Computed values

Within the Boltzmann equation for a metal (on r²SCAN's electron-phonon coupling, with PBEsol's spin-orbit correction), Zr5Pb3 (P6_3/mcm) is found to have a mean free path of electrons at 300 K in r2SCAN, with any correction for spin-orbit coupling of 3.9 nm, a phonon-limited resistivity at 300 K of 82.36 μΩ cm, a resistivity at 300 K of a square wire 8 nm wide in r2SCAN, with any correction for spin-orbit coupling of 56.0 μΩ cm, a Drude lifetime of the electrons at 300 K in r2SCAN, with any correction for spin-orbit coupling of 10.4 fs, a ratio of the highest to the lowest resistivity by direction in r2SCAN, with any correction for spin-orbit coupling of 2.91 and a phonon-limited resistivity at 300 K along the best direction in r2SCAN, with any correction for spin-orbit coupling of 46.35 μΩ cm. Within phonons alone in r²SCAN, at 300 K, ZrNi2Al5 (I4/mmm) is found to have a mean free path of electrons at 300 K in r2SCAN, with any correction for spin-orbit coupling of 13.9 nm and a phonon-limited resistivity at 300 K in r2SCAN, with any correction for spin-orbit coupling of 13.62 μΩ cm. Ti3CBi (Cmcm) was studied in the Boltzmann equation for a metal (on r²SCAN's electron-phonon coupling, with PBEsol's spin-orbit correction), where its mean free path of electrons at 300 K in r2SCAN, with any correction for spin-orbit coupling equals 3.6 nm, its phonon-limited resistivity at 300 K in r2SCAN, with any correction for spin-orbit coupling equals 55.25 μΩ cm, its resistivity at 300 K of a square wire 8 nm wide in r2SCAN, with any correction for spin-orbit coupling equals 37.9 μΩ cm, its Drude lifetime of the electrons at 300 K in r2SCAN, with any correction for spin-orbit coupling equals 10.6 fs, its ratio of the highest to the lowest resistivity by direction equals 5.19 and its phonon-limited resistivity at 300 K along the best direction equals 31.15 μΩ cm. Tc2N (P6_3/mmc) was studied in phonons alone in r²SCAN, at 300 K, where its mean free path of electrons at 300 K in r2SCAN, with any correction for spin-orbit coupling equals 4.3 nm and its phonon-limited resistivity at 300 K equals 25.30 μΩ cm. Within phonons alone in r²SCAN, at 300 K, BaCu2Ga (R-3m) is found to have a mean free path of electrons at 300 K in r2SCAN, with any correction for spin-orbit coupling of 6.4 nm and a phonon-limited resistivity at 300 K of 22.14 μΩ cm. Within phonons alone in r²SCAN, at 300 K, Mg3Rh4B2 (P2/m) is found to have a mean free path of electrons at 300 K in r2SCAN, with any correction for spin-orbit coupling of 14.7 nm and a phonon-limited resistivity at 300 K in r2SCAN, with any correction for spin-orbit coupling of 15.00 μΩ cm. Within the Boltzmann equation for a metal (on r²SCAN's electron-phonon coupling, with PBEsol's spin-orbit correction), Hf4ZrC5 (I4/m) is found to have a mean free path of electrons at 300 K in r2SCAN, with any correction for spin-orbit coupling of 25.0 nm, a phonon-limited resistivity at 300 K in r2SCAN, with any correction for spin-orbit coupling of 15.02 μΩ cm, a resistivity at 300 K of a square wire 8 nm wide in r2SCAN, with any correction for spin-orbit coupling of 42.4 μΩ cm, a Drude lifetime of the electrons at 300 K in r2SCAN, with any correction for spin-orbit coupling of 29.1 fs, a ratio of the highest to the lowest resistivity by direction of 1.00 and a phonon-limited resistivity at 300 K along the best direction of 14.98 μΩ cm. Within phonons alone in r²SCAN, at 300 K, Ba2N (R-3m) is found to have a mean free path of electrons at 300 K in r2SCAN, with any correction for spin-orbit coupling of 7.8 nm and a phonon-limited resistivity at 300 K in r2SCAN, with any correction for spin-orbit coupling of 66.08 μΩ cm. Within the Boltzmann equation for a metal (on r²SCAN's electron-phonon coupling, with PBEsol's spin-orbit correction), HfTa3C4 (Pm-3m) is found to have a mean free path of electrons at 300 K in r2SCAN, with any correction for spin-orbit coupling of 4.3 nm, a phonon-limited resistivity at 300 K in r2SCAN, with any correction for spin-orbit coupling of 21.36 μΩ cm, a resistivity at 300 K of a square wire 8 nm wide in r2SCAN, with any correction for spin-orbit coupling of 27.5 μΩ cm, a Drude lifetime of the electrons at 300 K of 4.28 fs, a ratio of the highest to the lowest resistivity by direction in r2SCAN, with any correction for spin-orbit coupling of 1.00 and a phonon-limited resistivity at 300 K along the best direction in r2SCAN, with any correction for spin-orbit coupling of 21.36 μΩ cm. Within phonons alone in r²SCAN, at 300 K, Ti4GaC3 (P6_3/mmc) is found to have a mean free path of electrons at 300 K in r2SCAN, with any correction for spin-orbit coupling of 13.4 nm and a phonon-limited resistivity at 300 K of 19.20 μΩ cm. LaGa2Al2 (I4/mmm) was studied in phonons alone in r²SCAN, at 300 K, where its mean free path of electrons at 300 K in r2SCAN, with any correction for spin-orbit coupling equals 6.7 nm and its phonon-limited resistivity at 300 K in r2SCAN, with any correction for spin-orbit coupling equals 20.73 μΩ cm. La3SbSe2 (Immm) was studied in the Boltzmann equation for a metal (on r²SCAN's electron-phonon coupling, with PBEsol's spin-orbit correction), where its mean free path of electrons at 300 K in r2SCAN, with any correction for spin-orbit coupling equals 7.6 nm, its phonon-limited resistivity at 300 K equals 23.73 μΩ cm, its resistivity at 300 K of a square wire 8 nm wide in r2SCAN, with any correction for spin-orbit coupling equals 38.9 μΩ cm, its Drude lifetime of the electrons at 300 K in r2SCAN, with any correction for spin-orbit coupling equals 11.1 fs, its ratio of the highest to the lowest resistivity by direction in r2SCAN, with any correction for spin-orbit coupling equals 1.10 and its phonon-limited resistivity at 300 K along the best direction in r2SCAN, with any correction for spin-orbit coupling equals 22.77 μΩ cm. Experiment gives VB (Cmcm) a resistivity of 35 μΩ cm (293 K). CrB-type vanadium monoboride was studied in phonons alone in r²SCAN, at 300 K, where its mean free path of electrons at 300 K in r2SCAN, with any correction for spin-orbit coupling equals 14.7 nm and its phonon-limited resistivity at 300 K equals 10.10 μΩ cm. ZrSn2 (Fddd) was studied in the Boltzmann equation for a metal (on r²SCAN's electron-phonon coupling, with PBEsol's spin-orbit correction), where its mean free path of electrons at 300 K in r2SCAN, with any correction for spin-orbit coupling equals 12.4 nm, its phonon-limited resistivity at 300 K in r2SCAN, with any correction for spin-orbit coupling equals 16.23 μΩ cm, its resistivity at 300 K of a square wire 8 nm wide in r2SCAN, with any correction for spin-orbit coupling equals 34.2 μΩ cm, its Drude lifetime of the electrons at 300 K equals 14.1 fs, its ratio of the highest to the lowest resistivity by direction in r2SCAN, with any correction for spin-orbit coupling equals 1.20 and its phonon-limited resistivity at 300 K along the best direction in r2SCAN, with any correction for spin-orbit coupling equals 15.02 μΩ cm. Within the Boltzmann equation for a metal (on r²SCAN's electron-phonon coupling, with PBEsol's spin-orbit correction), NaHf4N5 (Immm) is found to have a mean free path of electrons at 300 K in r2SCAN, with any correction for spin-orbit coupling of 5.0 nm, a phonon-limited resistivity at 300 K of 40.71 μΩ cm, a resistivity at 300 K of a square wire 8 nm wide in r2SCAN, with any correction for spin-orbit coupling of 36.9 μΩ cm, a Drude lifetime of the electrons at 300 K in r2SCAN, with any correction for spin-orbit coupling of 5.9 fs, a ratio of the highest to the lowest resistivity by direction in r2SCAN, with any correction for spin-orbit coupling of 6.43 and a phonon-limited resistivity at 300 K along the best direction in r2SCAN, with any correction for spin-orbit coupling of 28.35 μΩ cm. DyCu2Al (P6_3/mmc) was studied in phonons alone in r²SCAN, at 300 K, where its mean free path of electrons at 300 K in r2SCAN, with any correction for spin-orbit coupling equals 6.0 nm and its phonon-limited resistivity at 300 K equals 21.18 μΩ cm. Within phonons alone in r²SCAN, at 300 K, Li2PdH2 (I4/mmm) is found to have a mean free path of electrons at 300 K in r2SCAN, with any correction for spin-orbit coupling of 38.5 nm and a phonon-limited resistivity at 300 K in r2SCAN, with any correction for spin-orbit coupling of 10.83 μΩ cm. Within the Boltzmann equation for a metal (on r²SCAN's electron-phonon coupling, with PBEsol's spin-orbit correction), La3HgO2 (Immm) is found to have a mean free path of electrons at 300 K in r2SCAN, with any correction for spin-orbit coupling of 3.5 nm, a phonon-limited resistivity at 300 K in r2SCAN, with any correction for spin-orbit coupling of 62.31 μΩ cm, a resistivity at 300 K of a square wire 8 nm wide in r2SCAN, with any correction for spin-orbit coupling of 74.0 μΩ cm, a Drude lifetime of the electrons at 300 K in r2SCAN, with any correction for spin-orbit coupling of 7.8 fs, a ratio of the highest to the lowest resistivity by direction in r2SCAN, with any correction for spin-orbit coupling of 1.24 and a phonon-limited resistivity at 300 K along the best direction in r2SCAN, with any correction for spin-orbit coupling of 55.78 μΩ cm. Within phonons alone in r²SCAN, at 300 K, Ti3ZnB4 (Pmmm) is found to have a mean free path of electrons at 300 K in r2SCAN, with any correction for spin-orbit coupling of 17.3 nm and a phonon-limited resistivity at 300 K in r2SCAN, with any correction for spin-orbit coupling of 16.81 μΩ cm. Within the Boltzmann equation for a metal (on r²SCAN's electron-phonon coupling, with PBEsol's spin-orbit correction), AuCu3-type YSn3 is found to have a mean free path of electrons at 300 K in r2SCAN, with any correction for spin-orbit coupling of 3.2 nm, a phonon-limited resistivity at 300 K in r2SCAN, with any correction for spin-orbit coupling of 33.45 μΩ cm, a resistivity at 300 K of a square wire 8 nm wide in r2SCAN, with any correction for spin-orbit coupling of 46.2 μΩ cm, a Drude lifetime of the electrons at 300 K in r2SCAN, with any correction for spin-orbit coupling of 2.8 fs, a ratio of the highest to the lowest resistivity by direction in r2SCAN, with any correction for spin-orbit coupling of 1.00 and a phonon-limited resistivity at 300 K along the best direction in r2SCAN, with any correction for spin-orbit coupling of 33.45 μΩ cm. V4AlC3 MAX phase was studied in phonons alone in r²SCAN, at 300 K, where its mean free path of electrons at 300 K in r2SCAN, with any correction for spin-orbit coupling equals 6.3 nm and its phonon-limited resistivity at 300 K equals 37.08 μΩ cm. Within the Boltzmann equation for a metal (on r²SCAN's electron-phonon coupling, with PBEsol's spin-orbit correction), TiTa2C3 (Immm) is found to have a mean free path of electrons at 300 K in r2SCAN, with any correction for spin-orbit coupling of 5.4 nm, a phonon-limited resistivity at 300 K in r2SCAN, with any correction for spin-orbit coupling of 16.96 μΩ cm, a resistivity at 300 K of a square wire 8 nm wide in r2SCAN, with any correction for spin-orbit coupling of 20.7 μΩ cm, a Drude lifetime of the electrons at 300 K in r2SCAN, with any correction for spin-orbit coupling of 6.4 fs, a ratio of the highest to the lowest resistivity by direction in r2SCAN, with any correction for spin-orbit coupling of 1.19 and a phonon-limited resistivity at 300 K along the best direction in r2SCAN, with any correction for spin-orbit coupling of 15.69 μΩ cm. Within the Boltzmann equation for a metal (on r²SCAN's electron-phonon coupling, with PBEsol's spin-orbit correction), La7Pb3O2 (Cmmm) is found to have a mean free path of electrons at 300 K in r2SCAN, with any correction for spin-orbit coupling of 2.9 nm, a phonon-limited resistivity at 300 K of 75.53 μΩ cm, a resistivity at 300 K of a square wire 8 nm wide in r2SCAN, with any correction for spin-orbit coupling of 63.0 μΩ cm, a Drude lifetime of the electrons at 300 K in r2SCAN, with any correction for spin-orbit coupling of 7.1 fs, a ratio of the highest to the lowest resistivity by direction in r2SCAN, with any correction for spin-orbit coupling of 2.71 and a phonon-limited resistivity at 300 K along the best direction in r2SCAN, with any correction for spin-orbit coupling of 54.65 μΩ cm. Ti4SiN3 (P6_3/mmc) was studied in phonons alone in r²SCAN, at 300 K, where its mean free path of electrons at 300 K in r2SCAN, with any correction for spin-orbit coupling equals 3.4 nm and its phonon-limited resistivity at 300 K equals 36.88 μΩ cm. Within the Boltzmann equation for a metal (on r²SCAN's electron-phonon coupling, with PBEsol's spin-orbit correction), Y3P2Te (P-3m1) is found to have a mean free path of electrons at 300 K in r2SCAN, with any correction for spin-orbit coupling of 16.3 nm, a phonon-limited resistivity at 300 K in r2SCAN, with any correction for spin-orbit coupling of 18.80 μΩ cm, a resistivity at 300 K of a square wire 8 nm wide in r2SCAN, with any correction for spin-orbit coupling of 37.2 μΩ cm, a Drude lifetime of the electrons at 300 K in r2SCAN, with any correction for spin-orbit coupling of 22.7 fs, a ratio of the highest to the lowest resistivity by direction in r2SCAN, with any correction for spin-orbit coupling of 4.48 and a phonon-limited resistivity at 300 K along the best direction in r2SCAN, with any correction for spin-orbit coupling of 13.93 μΩ cm. Ti5Si2C3 (R-3m) was studied in phonons alone in r²SCAN, at 300 K, where its mean free path of electrons at 300 K in r2SCAN, with any correction for spin-orbit coupling equals 9.9 nm and its phonon-limited resistivity at 300 K in r2SCAN, with any correction for spin-orbit coupling equals 18.39 μΩ cm. Y3ThBi4 (Cmmm) was studied in the Boltzmann equation for a metal (on r²SCAN's electron-phonon coupling, with PBEsol's spin-orbit correction), where its mean free path of electrons at 300 K in r2SCAN, with any correction for spin-orbit coupling equals 11.5 nm, its phonon-limited resistivity at 300 K in r2SCAN, with any correction for spin-orbit coupling equals 26.32 μΩ cm, its resistivity at 300 K of a square wire 8 nm wide in r2SCAN, with any correction for spin-orbit coupling equals 46.8 μΩ cm, its Drude lifetime of the electrons at 300 K equals 17.8 fs, its ratio of the highest to the lowest resistivity by direction in r2SCAN, with any correction for spin-orbit coupling equals 1.06 and its phonon-limited resistivity at 300 K along the best direction in r2SCAN, with any correction for spin-orbit coupling equals 25.60 μΩ cm. Rh7Pd (Fm-3m) was studied in phonons alone in r²SCAN, at 300 K, where its mean free path of electrons at 300 K in r2SCAN, with any correction for spin-orbit coupling equals 4.8 nm and its phonon-limited resistivity at 300 K in r2SCAN, with any correction for spin-orbit coupling equals 8.69 μΩ cm. Within phonons alone in r²SCAN, at 300 K, V3Rh2 (I4/mmm) is found to have a mean free path of electrons at 300 K in r2SCAN, with any correction for spin-orbit coupling of 2.2 nm and a phonon-limited resistivity at 300 K in r2SCAN, with any correction for spin-orbit coupling of 46.88 μΩ cm. Within phonons alone in r²SCAN, at 300 K, β-Nb2C (P-31m) is found to have a mean free path of electrons at 300 K in r2SCAN, with any correction for spin-orbit coupling of 5.7 nm and a phonon-limited resistivity at 300 K in r2SCAN, with any correction for spin-orbit coupling of 37.78 μΩ cm. KTlBi (C2/m) was studied in the Boltzmann equation for a metal (on r²SCAN's electron-phonon coupling, with PBEsol's spin-orbit correction), where its mean free path of electrons at 300 K in r2SCAN, with any correction for spin-orbit coupling equals 2.4 nm, its phonon-limited resistivity at 300 K equals 232.18 μΩ cm, its resistivity at 300 K of a square wire 8 nm wide in r2SCAN, with any correction for spin-orbit coupling equals 251.2 μΩ cm, its Drude lifetime of the electrons at 300 K in r2SCAN, with any correction for spin-orbit coupling equals 5.3 fs, its ratio of the highest to the lowest resistivity by direction in r2SCAN, with any correction for spin-orbit coupling equals 3.30 and its phonon-limited resistivity at 300 K along the best direction in r2SCAN, with any correction for spin-orbit coupling equals 162.24 μΩ cm. Within phonons alone in r²SCAN, at 300 K, niobium gallium carbide MAX phase is found to have a mean free path of electrons at 300 K in r2SCAN, with any correction for spin-orbit coupling of 6.0 nm and a phonon-limited resistivity at 300 K in r2SCAN, with any correction for spin-orbit coupling of 23.64 μΩ cm.